{"compound": "O6ReW", "system": "2D form, -0.5% biaxial strain in its plane", "method": "DFT (PBEsol)", "remark": "doubtful", "vacuum work function [eV]": 6.68}
{"compound": "SiTa2Te2", "system": "2D form", "method": "DFT (PBEsol)", "vacuum work function [eV]": 4.50}
{"compound": "Ge", "system": "sheet", "method": "DFT (PBE)", "vacuum work function [eV]": 4.68}
{"compound": "CuCl2 (copper(II) chloride)", "system": "2D form, +2% biaxial strain in its plane", "method": "DFT (PBE)", "remark": "doubtful", "vacuum work function [eV]": 6.54}
{"compound": "Mn2PSbSe6", "system": "2D form", "method": "DFT (PBE)", "remark": "doubtful", "vacuum work function [eV]": 4.93}
{"compound": "S4SnTa", "system": "2D form", "method": "DFT (PBEsol)", "vacuum work function [eV]": 5.51}
{"compound": "SeTeZr", "system": "2D form", "method": "DFT (PBE)", "vacuum work function [eV]": 4.98}
{"compound": "Cl4CuFe", "system": "2D form, +0.5% biaxial strain in its plane", "method": "DFT (PBE)", "vacuum work function [eV]": 6.34}
{"compound": "VSn2S6", "system": "sheet", "method": "r2SCAN meta-GGA", "vacuum work function [eV]": 6.24}
{"compound": "Hf2S4Se3TeTi2", "system": "2D form, +0.75% uniaxial strain along a shortest lattice vector", "method": "DFT (PBEsol)", "remark": "doubtful", "vacuum work function [eV]": 5.37}
{"compound": "HfNbS4", "system": "sheet, -1% biaxial strain in its plane", "method": "DFT (PBEsol)", "vacuum work function [eV]": 5.39}
{"compound": "NbSSe", "system": "2D form, on the lattice of MoSSe", "method": "DFT (PBEsol)", "remark": "doubtful", "vacuum work function [eV]": 5.71}
{"compound": "Se4SnTi", "system": "2D form, -0.75% biaxial strain in its plane", "method": "DFT (PBEsol)", "vacuum work function [eV]": 5.64}
{"compound": "Fe2STe", "system": "sheet", "method": "PBE+U", "remark": "doubtful: a missing or small moment may come from starting with too little spin, or none", "vacuum work function [eV]": 4.00}
{"compound": "SeTaTe", "system": "2D form, +2.4% uniaxial strain in its plane, at right angles to a shortest lattice vector", "method": "DFT-LDA", "vacuum work function [eV]": 5.37}
{"compound": "ReSSe3W", "system": "2D form, +3% biaxial strain in its plane", "method": "DFT (PBE)", "remark": "doubtful", "vacuum work function [eV]": 4.12}
{"compound": "ZrSiCSn", "system": "sheet, on the lattice of PbSiCSn", "method": "RPBE", "remark": "doubtful", "vacuum work function [eV]": 4.10}
{"compound": "Se2SnTe2Zr", "system": "2D form", "method": "DFT (PBE)", "remark": "doubtful", "vacuum work function [eV]": 5.16}
{"compound": "SbSe4V", "system": "2D form, +1.6% uniaxial strain in its plane, at right angles to a shortest lattice vector", "method": "DFT-LDA", "vacuum work function [eV]": 5.33}
{"compound": "WNbTe4", "system": "sheet, +2% biaxial strain in its plane", "method": "DFT (PBEsol)", "vacuum work function [eV]": 4.88}
{"compound": "PdS4Se2Ta2", "system": "2D form, +0.5% biaxial strain in its plane", "method": "DFT (PBE)", "vacuum work function [eV]": 5.50}
{"compound": "Hf2Se6V", "system": "2D form", "method": "DFT (PBE)", "vacuum work function [eV]": 5.50}
{"compound": "TaInPCl", "system": "sheet, -1.5% biaxial strain in its plane", "method": "DFT-LDA", "remark": "doubtful", "vacuum work function [eV]": 4.32}
{"compound": "Cl2CoPd5", "system": "2D form", "method": "DFT (PBEsol)", "vacuum work function [eV]": 5.43}
{"compound": "In2SSeTe", "system": "2D form", "method": "r2SCAN meta-GGA", "remark": "doubtful", "vacuum work function [eV]": 5.74}
{"compound": "C2CoN2S2", "system": "2D form, +3% uniaxial strain in its plane, at right angles to a shortest lattice vector", "method": "DFT (PBE)", "vacuum work function [eV]": 4.94}
{"compound": "Ta2SiSe2", "system": "sheet, on the lattice of Ta2SiS2", "method": "MS2", "vacuum work function [eV]": 4.81}
{"compound": "MoNbS4", "system": "2D form", "method": "PW91+SOC", "vacuum work function [eV]": 6.05}
{"compound": "NiO (nickel oxide)", "system": "2D form", "method": "DFT (PBEsol)", "vacuum work function [eV]": 4.95}
{"compound": "Nb2S3Se", "system": "2D form, +4.8% biaxial strain in its plane", "method": "DFT-LDA", "vacuum work function [eV]": 6.25}
{"compound": "HfSe8Sn2Zr", "system": "2D form, -1.2% uniaxial strain in its plane, at right angles to a shortest lattice vector", "method": "vdW-DF2", "vacuum work function [eV]": 6.09}
{"compound": "MoTe2 (molybdenum ditelluride)", "system": "2D form, -2% uniaxial strain in its plane, at right angles to a shortest lattice vector", "method": "DFT (PBE)", "vacuum work function [eV]": 4.55}